VSb3O7 (P-1) by r²SCAN+rVV10 → ρ 5.13 g/cm3, energy relative to the most stable decomposition products 37 meV/atom, cohesive energy (E_coh) 4.81 eV/atom
Mn3Ni (P-4m2) by r2SCAN → ρ 7.12 g/cm3, energy relative to the most stable decomposition products 30 meV/atom, cohesive energy (E_coh) 3.70 eV/atom, total density of states (TDOS) at E_F 0.69 per eV per atom
CaPdSn (Pnma) by r²SCAN+rVV10 → ρ 6.57 g/cm3, energy relative to the most stable decomposition products -45 meV/atom, cohesive energy (E_coh) 4.23 eV/atom, total density of states (TDOS) at E_F 0.37 per eV per atom
oldhamite (CaS) by r²SCAN+rVV10 → ρ 2.62 g/cm3, energy relative to the most stable decomposition products -400 meV/atom, cohesive energy (E_coh) 5.13 eV/atom [measured: density 2.59 g/cm³ (cubic, 298 K), cohesive energy 4.81 eV per atom (six-coordinate structure)]